PBEsol predicts that MoCuCo (space group P21/m) (on the lattice of MoIrCo) has a calculated band gap of 0.00 eV. PET-MAD-S 1.6 (machine-learned potential) predicts that CsHgTlCl$_6$ (space group P312, trigonal) has a shear modulus (Hill average) of 4.33 GPa, a Young's modulus (Hill average) of 11.85 GPa, an elastic constant C11 of 26.12 GPa, an elastic constant C12 of 16.11 GPa, an elastic constant C13 of 10.81 GPa and an elastic constant C33 of 16.42 GPa. SCAN gives B$_5$NPSb$_3$ (space group Cm, monoclinic) a density of states within about 0.2 eV of the Fermi level of 0.035 states/eV per atom. r²SCAN predicts that CdAt$_2$ (space group I$\bar{4}$2d, tetragonal) has a calculated band gap of 2.00 eV. DSH predicts that zirconium disulfide (space group P6$_3$mc, hexagonal) (-0.5% isotropic strain within the (0001) plane) has a calculated smallest direct gap of 2.738 eV. HSE06 predicts that ordered ZrPtSn$_{0.25}$Ge$_{0.25}$Si$_{0.5}$ (space group Pm, monoclinic) (-2.4% [001] uniaxial strain) has a calculated smallest direct gap of 1.405 eV, a hole mass (harmonic mean over directions) of 0.397 m_e, an energy relative to the unstrained cell of 7.275 meV/atom and a uniaxial stress, positive in tension of -4.946 GPa. PBEsol predicts that lanthanum ferrite (space group R$\bar{3}$c, rhombohedral) (magnetic configuration: parallel) has a magnetic moment of 0.59 μB/atom. Experiment gives LaFeO3 (orthorhombic perovskite, Pnma) a saturation moment per atom of 0.0088 μB (single crystal, in a saturating field, weak ferromagnetic moment of canted antiferromagnet, bulk). r²SCAN gives YCuTe$_2$ (space group P$\bar{3}$m1, trigonal) a volume of 26.1 Å³/atom. HSE06 gives ZnCu2Ag (space group P4/mmm) an elastic Debye temperature of 287.8 K. GLLB-SC gives a sheet of InGaSSe (+1.5% biaxial strain in its plane) a hole mass (harmonic mean over directions) of 0.650 m_e. r²SCAN gives indium(III) telluride (space group I4$_1$md, tetragonal) a hole mass (harmonic mean over directions) of 0.400 m_e. Measurements on In2Te3 (α, F-43m) find a hole mass of 1.23 m_e (334 K, Hall effect). AM05 predicts that Ca3SnF2 (space group Cmcm) (remark: doubtful) has a hole mass (harmonic mean over directions) of 0.490 m_e.